1. diamond-cubic Ge (space group Fd-3m), Se on Ge's site, in its lowest form at each charge: HSE shift of the defect formation energy on -1.5% hydrostatic volume change, q = +1, Fermi level pinned at the valence band maximum 72 meV, shift of the defect formation energy on +1.5% hydrostatic volume change, q = +1, Fermi level pinned at the valence band maximum -72 meV, formation enthalpy change of the defect in charge state +1 with -2% equibiaxial strain in the (001) plane, Fermi energy at the valence-band edge 203 meV, formation enthalpy change of the defect in charge state +1 with +2% equibiaxial strain in the (001) plane, Fermi energy at the valence-band edge 31 meV, ΔE_f (q = +1, E_F = E_VBM) at -1% strain under uniaxial stress along [110] 92 meV, ΔE_f (q = +1, E_F = E_VBM) at +1% strain under uniaxial stress along [110] 5 meV
2. monoclinic HfO2 (space group P21/c), Si on Hf's site next to Sn on Hf's site, charge -1, spin 1/2, about C1 symmetry, nucleus: Sn with 6 O at 2.05 to 2.44 Å, part of the defect and with the most spin: r2SCAN on HSE06 geometries (remark: this charge is never the stable one) Voronoi spin population of the atom 0.404 electrons
3. reaction cyclo[C(CH3)(NCH3)N(CH3)SiH2]* → SiH2C(CH3)(NCH3)2* on Ni/Si-terminated NiSi(010) (axes b < a < c): rev-vdW-DF2 (remark: not checked against measurements; a bond is so stretched that an adsorbate may be little more than its pieces) ΔE of reaction with adsorbates at infinite separation -0.73 eV
4. amorphous In-Ga-Zn oxide (In:Ga:Zn = 3:1:1), O atom (neighbours In at 2.08 Å (which has 4 O), In at 2.26 Å (4 O), In at 2.26 Å (6 O); 2.29 Å from the defect) at an O vacancy (charge 0; the missing O was bonded to 4 In; nearest metals In at 1.8 Å, In at 1.9 Å, In at 2.3 Å, In at 2.8 Å and Zn at 3.8 Å), 1 eV broadening, energy scale calibrated to ZnO's measured peak: r2SCAN with half a core hole (remark: not checked against measurements; a learned potential made the glass; the structure isn't a minimum in HSE06; includes a lasting rearrangement of the glass) O K-edge XAS peak cross-section (1st of 3 peaks) 0.74 Mb, σ_abs at O K-edge peak 2 of 3 0.93 Mb, O K-edge XANES peak cross-section (peak 3 of 3) 0.78 Mb
5. V_Si near the nitrided SiO₂/4H-SiC interface on the polar faces, 3.8 Å into the 4H-SiC from interface 2, the C face, (000-1), of 4H-SiC against nitrided SiO2, at a site bonded to 4 C: HSE (remark: one site in one model) net spin magnetic moment in charge state -2 2 μB, shortest C···C separation across the vacancy, charge state -2 3.36 Å, peak single-atom spin from Hirshfeld population analysis, on C, in the -2 charge state 0.57 μB
6. 3C-SiC (space group F-43m), Ni on Si's site, 3C polytype, charge -1, spin 3/2, about Td symmetry, nucleus: C with 4 Si at 1.88 to 1.90 Å, 4.76 Å from the atom with the most spin, mean of 12 alike: HSE A_iso(¹³C) 3.46 MHz, dipolar ¹³C hyperfine coupling constant T (A∥ = a_iso + 2T) 0.70 MHz, Voronoi spin population of the atom 0.017 electrons, spin-up minus spin-down s occupation in the atom's PAW sphere 0.002 electrons, local p-channel spin population (PAW-sphere projection) 0.009 electrons
7. MoS₂, recoil event initiated on the sulfur sublattice, 2H stacking, PKA with 3 bonded Mo, 150-atom cell, 0 K, lattice from r2SCAN+rVV10, launched along [0.8 -1 0.2 -0.14] (60° from a bonded neighbour), path 1.4 Å from the S atom 2.8 Å in front, one trajectory with 13.1 eV recoil energy: r2SCAN molecular dynamics kinetic energy of the primary knock-on atom at 442.99 fs 0.04 eV
8. acid–base equilibrium [Co(C₃H₄N₂)(H₂O)₅]³⁺ ⇌ H⁺ + [Co(C₃H₄N₂)(OH)(H₂O)₄]²⁺ in aqueous medium, ligand, in any protonation state: imidazole: ωB97M-V/SMD//B3LYP-D4 with 12 explicit outer waters plus a DLPNO-CCSD(T) correction found without them (remark: the same calculation in ωB97M-V/SMD missed its lab check; the method's mean absolute error on like measurements is 1.9 log units; a species may have a lower form) acid dissociation constant (pKa) at 25 °C 2.5
9. gas-phase proton-transfer reaction GaH₂F + H₂ → GaH₃ + HF: ωB97X-D3(BJ) entropy change of the reaction at 298 K and 1 bar 8.3 J/(mol K), ΔZPE_rxn 7.7 kJ/mol
10. monoclinic ZrO₂ (space group P2₁/c), scandium–scandium complex (Sc_Zr–Sc_Zr), charge -1, spin 1/2, about C1 symmetry, nucleus: Sc with 7 O at 2.06 to 2.27 Å, part of the defect, 2.15 Å from the atom with the most spin: PBEsol on HSE06 geometries (remark: transition-metal guests' couplings missed their lab check; this charge is never the stable one) scandium-45 isotropic hyperfine constant -10.2 MHz, (A_∥ − a_iso)/2 for the ⁴⁵Sc nucleus 0.26 MHz
11. IrO2 (space group P42/mnm), Li on Ir's site: r²SCAN (remark: not checked against measurements) heat of solution of lithium (references: bulk Li and bulk Ir) -1.13 eV
12. the reaction Al(CH2CHCH2)(CH3)2* → Al(CH2CHCH2)(CH3)* + CH3* on Al-terminated NiAl(100): r2SCAN+rVV10//rev-vdW-DF2 (remark: this method puts whole depositions too far uphill) ΔE of reaction with adsorbates at infinite separation -0.22 eV
13. Cu(hfac)(cod) adsorbed on Al/Cu-terminated θ-CuAl2(101), cod: 1,5-cyclooctadiene, hfac: hexafluoroacetylacetonate: r2SCAN+rVV10//rev-vdW-DF2 (remark: the same calculation in rev-vdW-DF2 missed its lab check) adsorption energy ΔE_ads (exothermic negative) -2.84 eV, reaction energy of formation from solid copper and the gases CH₄, H₂O, HF and H₂ 16.88 eV
14. interstitial H in amorphous In-Ta oxide (In:Ta = 5:1): HSE (remark: a learned potential made the glass; not checked against measurements; the RPA puts such levels lower in energy; single trapped electrons weren't searched, and may be lower in hybrids; some of its traps are shallow in r2SCAN, and may ionise in a larger cell) SD of the (+1/-1) CTL over sites 0.25 eV, standard deviation among sites of the charge-state transition level (+1/-1), after any energetically downhill hop in either charge state 0.24 eV
15. added Be atom in a-TiN, largest interstitial voids as initial sites, relaxed, arithmetic mean over sites: r²SCAN (remark: not checked against measurements; a learned potential made the glass) dissolution energy relative to bulk Be -0.22 eV
16. wurtzite AlN (space group P63mc), vanadium (V, which isn't a vacancy) on Al's site, in its lowest form at each charge: DD-r2SCAN (remark: not checked against measurements) V_rel (q = +2, E_F = VBM) 1.1 Å³, ΔV_rel (q = +2, E_F = E_C) 15.1 Å³, strain derivative of the defect formation energy, dE_f/dε, for biaxial tension in the (001) plane, q = +2, E_F at the VBM 158 meV/%, formation energy change per unit tensile strain under [100] uniaxial stress, q = +2, E_F at the valence band maximum 56 meV/%
17. amorphous In-Ga-Zn oxide (In:Ga:Zn = 3:2:1), O atom (bonded to 2 In and 1 Ga; 3.24 Å from the defect) at an O vacancy (charge 0; the missing O was bonded to 3 In; nearest metals In at 1.7 Å, In at 2.0 Å, In at 2.3 Å, Ga at 3.0 Å and Ga at 3.5 Å): LAK on r2SCAN geometries (remark: such values missed their lab check; a learned potential made the glass) ¹⁷O quadrupolar coupling constant C_Q 5.55 MHz
18. a Ge dangling bond (backed by three Ge) near the interface of HfO2 on Ge(001), 0.6 Å into the Ge from interface 1, the upper (001) face of Ge against HfO2, total charge 0, reaction: Ge• + HCl → Ge-Cl + H: r2SCAN+rVV10 (remark: one path at one site in one model; the released atom ends up bonded, not free; an end point may not be fully relaxed; the path dips below its start; not checked against measurements) ΔE = E_final − E_initial 0.09 eV
19. clean Si(100)-p(2×2) with buckled dimers, one impact of a neutral 25 eV Ne atom, arriving at 90° to the surface plane, directed at a point 0.1 Å from the highest silicon atom, line of approach 0.10 Å from top Si and 1.82 Å from Si 1.4 Å down from the top, target at 0 K, as the force on the impinging particle reaches its maximum: r2SCAN+rVV10 on r2SCAN geometries (remark: not checked against measurements; one trajectory, not a mean) potential energy U, with U = 0 for the slab at rest and the projectile infinitely far away 13.90 eV
20. CoSi2 (space group Fm-3m), fluorite-type structure, in tension along [211], other stresses relaxed: GGA-PBEsol (remark: the same calculation in r2SCAN missed its lab check; in r2SCAN an instability sets in before the peak) ideal tensile strength (ITS, first local maximum in true stress) 30.3 GPa
21. oxidative addition CoH(PF₃)₃(g) + NH₃(g) → CoH₂(NH₂)(PF₃)₃(g): ωB97X-D3(BJ) (remark: a species has a lower, rearranged form; the path may end in a higher isomer of the product; a species is a high-lying quintet, not what would really form) product N-H distance for the bond that was broken 3.48 Å, MBO of the broken N–H bond in the product 0.00, r_Co–N (new bond, product geometry) 1.85 Å, Mayer bond index for the Co-N bond formed in the product 1.04, r_Co–H (new bond, product geometry) 1.74 Å, Mayer bond index for the Co-H bond formed in the product 0.42
22. nonpolar orthorhombic HfO₂ (space group Pbcn) with Ca substituting 3.12% of the cations, 1.56% of the O sites vacant for charge compensation and a further 3.12% of the O sites vacant without compensation, 0 GPa, Hf₃₁CaO₆₁ quasirandom supercell, single configuration: HSE06 on r2SCAN+rVV10 geometries (remark: not checked against measurements) calculated band gap (counting any defect levels) 1.63 eV
23. O interstitial near the Al₂O₃/GaN(0001) interface, GaN(0001) Ga-face/amorphous Al₂O₃, interface 1, 3.8 Å into the Al₂O₃, bonds to 2 Al + 1 O (q = 0), to 3 Al (q = -2): HISS (remark: one site in one model; the same calculation in HSE06 missed its lab check) disproportionation energy U_eff for 2 D^q → D^(q+1) + D^(q−1), q = -1 -0.68 eV
24. organosilicate glass (SiCOH) with CH3/Si = 1/3 (Si₃₀C₁₀O₅₅H₃₀ model), reaction Si-CH3 + CH3OH → Si-OCH3 + CH4 of one molecule with one Si-CH3 bond, single typical bond, r = 1.83 Å, target Si (O 1.61, O 1.62, O 1.64, C 1.83 Å), departing C (3 H, 1 Si, at 110°, 111°, 112° to the bond): PBE0-D3(BJ) on r2SCAN+rVV10 geometries (remark: the glass is a bond-switching model) calculated supercell bandgap at the Γ point prior to insertion of the molecule 8.00 eV, calculated cell bandgap at the Γ point with the molecule adjacent, prior to reaction 7.14 eV, calculated E_g (Γ point, TS) 7.07 eV, calculated E_g(Γ) of the product cell 7.84 eV
25. CH3OH adsorbed on Mo(321) precovered with 10.8 F per nm², 1.11 nm² cell: rev-vdW-DF2 nearest surface Mo distance from adsorbate O 2.30 Å, longest carbon-hydrogen bond length in the adsorbate 1.10 Å, adsorbate C–O bond length 1.47 Å, adsorbate O–H bond length 1.01 Å
26. ZnInGaO₄ (space group R3m), lanthanum replacing zinc, modeled as ordered, q = +1 defects at 1E20/cm³, no phonon scattering by electrons or holes: PBEsol (partly with r2SCAN force constants) + T-matrix and Boltzmann transport (remark: the same calculation in r2SCAN missed its lab check on dopants that give free carriers; the defect's scattering is probably a little low; the real, disordered material conducts heat much less well) mean inverse phonon lifetime at 0.5 THz from defect-induced force-constant changes alone 0.31 ns⁻¹, mean inverse phonon lifetime at 1 THz from defect-induced force-constant changes alone 6.9 ns⁻¹, mean inverse phonon lifetime at 1.5 THz from defect-induced force-constant changes alone 72 ns⁻¹, mean inverse phonon lifetime at 2 THz from defect-induced force-constant changes alone 140 ns⁻¹
27. PSG with a 1:8 P:Si atomic ratio (modeled as Si₃₂P₄O₇₄), reaction P-O + H2S → P-SH + H-O of one molecule with one P-O bond, at one 1.58 Å bond chosen for a low-energy saddle point, where the P under attack has 4 O neighbours and the leaving O has 1 P and 1 Si, its other bond lying at 143° to this one: r2SCAN+rVV10 (remark: this method missed its lab check on reaction energies; the glass is a bond-switching model) ΔG of reaction at 25 °C, 1 bar per gas 0.54 eV, ΔG of reaction at 400 °C, 1 bar per gas 1.14 eV, ΔG of reaction at 900 °C, 1 bar per gas 1.90 eV
28. interstitial Mn atom in OSG (SiCOH) with two methyl groups per three Si atoms, q = +2 e, Fermi level in mid-gap, arithmetic mean over the global-minimum sites of the cells: DD-PBE0 on r2SCAN geometries (remark: not checked against measurements; the glass is a bond-switching model) E_sol (ref. free Mn atom) -1.52 eV
29. gaseous SiF2ClBr, name: bromochlorodifluorosilane: binary-encounter-Bethe (BEB) theory on G0W0 levels//ωB97X-D3(BJ) (remark: not checked against measurements) electron-impact ionization rate constant (Maxwellian EEDF, T_e = 2 eV) 1.3e-16 m³/s, electron-impact ionization rate constant (Maxwellian EEDF, T_e = 3 eV) 1.4e-15 m³/s, electron-impact ionization rate constant (Maxwellian EEDF, T_e = 5 eV) 1.1e-14 m³/s, electron-impact ionization rate constant (Maxwellian EEDF, T_e = 10 eV) 6.8e-14 m³/s
30. HfZrO₄ (space group Pc), gallium–fluorine complex (Ga_Hf–F_O), polar orthorhombic phase, Hf and Zr in alternate (001) planes, charge +1, spin 1/2, on the O site with 2 Hf and 1 Zr at a mean 2.11 Å, about C1 symmetry, nucleus: O with 1 Ga at 1.95 Å and 2 Zr at 2.05 to 2.20 Å, 2.76 Å from the atom with the most spin: HSE (remark: a lower, rearranged state exists) local p-channel spin population (PAW-sphere projection) 0.023 electrons
31. Co (space group Fm-3m), adsorbed atomic O on the (111) surface, unreconstructed, with the B step (close-packed, with a triangular microfacet), on the vicinal (332) surface with terraces 11.3 Å wide, one O per 7.3 Å of step: RPBE on rescaled PBEsol geometries (remark: the same calculation in r2SCAN+rVV10 missed its lab check) E_terrace − E_step (total energies at the most stable site of each kind, positive if the step is preferred) 0.27 eV, step energy change Δβ per unit length (O moved from terrace to step) -35 meV/Å, log₁₀(θ_step/θ_terrace) for the most favorable step and terrace sites in the dilute Boltzmann limit at 25 °C 4.5, log₁₀(θ_step/θ_terrace) for the most favorable step and terrace sites in the dilute Boltzmann limit at 200 °C 2.8, log₁₀(θ_step/θ_terrace) for the most favorable step and terrace sites in the dilute Boltzmann limit at 400 °C 2.0
32. amorphous 2:1:3 indium-gallium-zinc oxide, Zn atom (bonded to 4 O; 3.88 Å from the defect) at an O vacancy (charge +2; the missing O was bonded to 1 In, 1 Ga and 2 Zn; nearest metals Zn at 2.1 Å, Zn at 2.3 Å, In at 2.4 Å, Ga at 2.4 Å and Zn at 3.3 Å): HSE06 on r2SCAN geometries (remark: such values missed their lab check; a learned potential made the glass) ⁶⁷Zn C_Q -32.7 MHz